Simulation summary

When the point defect C_Si in alpha-quartz SiO2 in #154 (charge 0, C2 symmetry, atom: the defect's C, with 4 O as neighbours) is calculated with DFT-r2SCAN, the Einstein frequency along the stiffest axis (all other atoms fixed) is 978 1/cm, the Einstein wavenumber along the intermediate principal axis (all other atoms fixed) is 925 1/cm and the ν̃_E (softest axis, all other atoms fixed) is 923 1/cm. When an O atom (bonded to 2 In and 2 Zn; 3.44 Å from the defect) at interstitial H (charge +1; as a hydroxyl; nearest metals Ga at 2.5 Å, Zn at 2.6 Å, Zn at 2.7 Å, In at 2.7 Å and Zn at 3.1 Å) in a-InGaZnO4 is calculated with DFT-r2SCAN (remark: such values missed their lab check; a learned potential made the glass), the ¹⁷O C_Q is -1.60 MHz and the EFG asymmetry parameter η is 0.86. When an O atom (bonded to O and 2 Hf of the surface) of adsorbed atomic O on amorphous HfO2 with 6.7 OH per nm² (coverage 0.84 per nm²) is calculated with PBEsol ΔSCF on r2SCAN+rVV10 geometries (remark: its lab check passed, but had no case like this; one small patch, and a learned potential made the glass; a bond of the surface opens; less sure, as electrons probably drifted into a level that the hole pulls down), the O 1s BE (vs. E_vac of the adsorbate-free surface, one-point calibration to experiment) is 536.54 eV and the ΔBE(O 1s) vs. the substrate peak is 2.03 eV. When gaseous Ga(NMe3)⁺ (singlet, cation of: (trimethylamine)gallium) is calculated with ωB97X-D3(BJ), the Hirshfeld partial charge on gallium is 0.55 e and the Hirshfeld charge on the trimethylamine ligand is 0.44 e. When an ordered monolayer of the thiol C6H6S (R-SH → RS* + ½ H2, R = phenyl) on bare Ru(0001) surface (3.17 molecules per square nanometre, with 1 in the computational cell) is calculated with rev-vdW-DF2, the mean number of adsorbate–substrate bonds is 8 per molecule, the mean molecule–substrate carbon–ruthenium bond distance is 2.44 Å and the mean molecule–substrate sulfur–ruthenium bond distance is 2.50 Å. We ran r2SCAN-D4//ωB97X-D3(BJ) on SnBr⁻ formation by electron attachment to gas-phase SnOBr with loss of a neutral oxygen atom (remark: not checked against measurements) and found that its Eth (thermochemical, 0 K) is 2.06 eV. We ran DFT-r2SCAN on the point defect W_Hf in ZrHfO4 in #7 (overall spin moment 1 μB when the defect charge is +1, 2 μB when it is 0) (remark: such values missed their lab check) and found that its E_rel (q = +1, from the q = 0 geometry) is 0.86 eV, its Huang–Rhys factor in charge state +1, starting from the geometry of charge state 0 is 16, its effective phonon frequency ħΩ for charge state +1 in the +1/0 configuration coordinate diagram is 47 meV, its E_rel (q = 0, from the q = +1 geometry) is 0.84 eV, its Huang–Rhys factor in charge state 0, starting from the geometry of charge state +1 is 16 and its effective phonon frequency ħΩ for charge state 0 in the +1/0 configuration coordinate diagram is 46 meV. When the reaction SiHCl2* → SiHCl* + Cl* (decomposition of an adsorbed fragment; the group's Cl moves to a surface Si atom that is three or more bonds from its site, and its Si atom bonds to a surface Si atom that is two bonds from its site) at the two atoms of one dimer (Si-SiHCl2 and Si-H) on otherwise clean Si(001)-2×1 (2.36 nm² cell) is calculated with RPBE//r2SCAN+rVV10 (remark: not checked against measurements; a state with two lone dangling bonds may have a lower, spin-polarized form), the ΔrE is -0.29 eV.